DFT results

orthorhombic GdAl (Pbcm) by DFT-r2SCAN -> resistivity–mean free path product along the worst axis 52.1 ×10⁻¹⁶ Ω m², spin polarization of the current -12 %
monoclinic MoZn (P2₁/m) by DFT-r2SCAN -> resistivity–mean free path product along the worst axis 20.2 ×10⁻¹⁶ Ω m²
YRuRh2Ga4 (R-3m) by DFT-r2SCAN -> resistivity–mean free path product along the worst axis 73.6 ×10⁻¹⁶ Ω m²
Ir2ZrGa (I4/mmm) by DFT-r2SCAN -> resistivity–mean free path product along the worst axis 63.1 ×10⁻¹⁶ Ω m²
orthorhombic Ba₅Pd₆ (Cmmm) by DFT-r2SCAN -> resistivity–mean free path product along the worst axis 131 ×10⁻¹⁶ Ω m²
tetragonal Fe₄Zn₅ (I4/mmm) by DFT-r2SCAN -> resistivity–mean free path product along the worst axis 12.3 ×10⁻¹⁶ Ω m², spin polarization of the current 64 %
Y2CmN3 (P-3m1) by DFT-r2SCAN -> resistivity–mean free path product along the worst axis 210 ×10⁻¹⁶ Ω m², spin polarization of the current 100 %
La3HfN4 (Cmmm) by DFT-r2SCAN -> resistivity–mean free path product along the worst axis 23.7 ×10⁻¹⁶ Ω m²
ZrRhIn5 (P4/mmm) by DFT-r2SCAN -> resistivity–mean free path product along the worst axis 28.6 ×10⁻¹⁶ Ω m²
tetragonal CaPtGe₃ (I4mm) by DFT-r2SCAN -> resistivity–mean free path product along the worst axis 19.4 ×10⁻¹⁶ Ω m²
Y2Ni3Cu4 (Fmmm) by DFT-r2SCAN -> resistivity–mean free path product along the worst axis 17.9 ×10⁻¹⁶ Ω m²
Mg2Ir5B2P (P4/mbm) by DFT-r2SCAN -> resistivity–mean free path product along the worst axis 25.8 ×10⁻¹⁶ Ω m²
hexagonal Fe₂Ga (P6̄2m) by DFT-r2SCAN -> resistivity–mean free path product along the worst axis 12.8 ×10⁻¹⁶ Ω m², spin polarization of the current 77 %
orthorhombic Ir₂ZnSi (Cmcm) by DFT-r2SCAN -> resistivity–mean free path product along the worst axis 32.0 ×10⁻¹⁶ Ω m²
Ti₅Al₂C₃ MAX phase by DFT-r2SCAN -> resistivity–mean free path product along the worst axis 77.5 ×10⁻¹⁶ Ω m²
triclinic Co₂RhSe₄ (P1̄) by DFT-r2SCAN -> resistivity–mean free path product along the worst axis 98.3 ×10⁻¹⁶ Ω m²